Compound & Functional & Remark & Result \\
\hline
bcc Mo(111)/hexagonal WSe$_2$(0001) interface & r2SCAN+rVV10 & this method failed a lab check: work of separation & ideal work of separation (W$_{sep}$) 1.07 J/m^2 \\
MoSi2 (001)/K2PtCl4 (111) interface & r2SCAN+rVV10 with HSE06 band edges & this method failed a lab check: a barrier's change between two metals on one substrate & barrier height Φ$_{Bn}$ 0.72 eV; barrier height Φ$_{Bp}$ 2.35 eV \\
W(110) on Ta2B(101) (CuAl2 structure) & r2SCAN+rVV10 & - & separation work 5.13 J/m^2; work of adhesion (capped at twice the metal surface energy) 5.13 J/m^2; angle of contact 72 degrees; vertical distance across the interface 1.88 Å \\
SrTiO$_3$/LaAl$_x$Sc$_{1-x}$O$_3$ (x = 0.25) (substrate: K$_{0.5}$Ag$_{0.5}$NbO$_3$(001)) & a dielectric-dependent hybrid + spin-orbit coupling & this method failed a lab check: barrier for electrons & conduction-band offset (LaAl$_{0.25}$Sc$_{0.75}$O$_3$ minus SrTiO$_3$) 2.669 eV \\